r2SCAN+SOC run on Mn5Si3-type Zr5Si3 [P63/mcm], In substituting for Zr (15-fold site), 1 in 20 finished: average DOS within approximately ±0.4 eV of the Fermi level = 0.517 states/eV per atom
HSE06 hybrid DFT run on trigonal Al5Cu5Ag2 [No. 156], point defect V_Ag^× (next to 9 Ag and 3 Al), 48-atom host supercell finished: average DOS within approximately ±0.4 eV of the Fermi level = 0.256 states/eV per atom
DFT (PBEsol) run on orthorhombic In5Ag8Ni [No. 38], point defect Zn_In (site 2 of 5), 20% Zn-doped finished: average DOS within approximately ±0.4 eV of the Fermi level = 0.329 states/eV per atom
BEEF-vdW run on orthorhombic PdIrLa [No. 74] finished: average DOS within approximately ±0.4 eV of the Fermi level = 0.710 states/eV per atom
r2SCAN meta-GGA run on RuIrCo2Zn12 [Fmm2] finished: average DOS within approximately ±0.4 eV of the Fermi level = 0.418 states/eV per atom
r2SCAN meta-GGA run on Ti2CSi MAX phase, point defect Ga_Si, 5.56% Ga-doped finished: average DOS within approximately ±0.4 eV of the Fermi level = 0.360 states/eV per atom
DFT (PBEsol) run on hexagonal IrBa [No. 194], point defect Pd_Ir (site 1 of 2), on 1 of 16 sublattice sites finished: average DOS within approximately ±0.4 eV of the Fermi level = 1.112 states/eV per atom
r2SCAN meta-GGA run on tetragonal Al8Fe4La [No. 139], point defect O_i^×, 26-atom host supercell finished: average DOS within approximately ±0.4 eV of the Fermi level = 0.459 states/eV per atom, spin polarisation near the Fermi level = -37.20 %, total spin moment per cell = 15.15 Bohr magnetons, maximum atom-resolved spin moment = 2.336 Bohr magnetons
DFT (PBEsol) run on cubic PtRh3 [No. 221], point defect Fe_Rh, on 1 of 24 sublattice sites finished: average DOS within approximately ±0.4 eV of the Fermi level = 1.427 states/eV per atom, spin polarisation near the Fermi level = 1.37 %, maximum atom-resolved spin moment = 2.876 Bohr magnetons
optB88-vdW run on Sr5InAl8 [R-3m], Ca substituting for Sr (18-fold site), 1 in 20 finished: average DOS within approximately ±0.4 eV of the Fermi level = 0.457 states/eV per atom
HSE06 hybrid DFT run on tetragonal Cu3Pt2Mo3 [No. 115], point defect Mo_Cu^× (next to 4 Cu, 4 Mo and 4 Pt), 32-atom host supercell finished: average DOS within approximately ±0.4 eV of the Fermi level = 0.414 states/eV per atom
r2SCAN+SOC run on Nb9Mo7 [Pm-3m], Zr substituting for Nb (next to 8 Nb), 1 in 18 finished: average DOS within approximately ±0.4 eV of the Fermi level = 0.798 states/eV per atom
r2SCAN+rVV10 run on monoclinic YC [No. 12], point defect H_i^×, 24-atom host supercell finished: average DOS within approximately ±0.4 eV of the Fermi level = 0.453 states/eV per atom
DFT (PBEsol) run on triclinic W3HfC4 [No. 2] finished: average DOS within approximately ±0.4 eV of the Fermi level = 0.354 states/eV per atom
r2SCAN+D3(BJ) run on orthorhombic VMoS3Se [No. 25] finished: average DOS within approximately ±0.4 eV of the Fermi level = 0.500 states/eV per atom
rev-vdW-DF2 run on tetragonal Fe4S2TeSe [No. 99] finished: average DOS within approximately ±0.4 eV of the Fermi level = 0.795 states/eV per atom, mixing enthalpy with respect to P4mm Fe2SSe and P4mm Fe2STe = 0.462 meV per atom